First-principles data

* triclinic C$_9$H$_7$As$_3$ (space group P$\bar{1}$): DFT (r2SCAN) (remark: doubtful: it includes the strain energy of another functional's geometry) enthalpy of formation 0.33 eV per atom